DFT results

r2SCAN + harmonic transition-state theory predicts that a Si dangling bond (backed by three Si, a model of the Pb1 centre) near the interface of SiO2/Si(001) (0.6 Å into the Si from interface 2, total charge 0, reaction: Si• + H2 → Si-H + H) (remark: one path at one site in one model; only H's modes are counted; no tunnelling; the same calculation in HSE06 missed its lab check) has a KIE (k_H/k_D) of the forward reaction at 125 °C of 4.6 and a KIE (k_H/k_D) of the forward reaction at 400 °C of 2.8.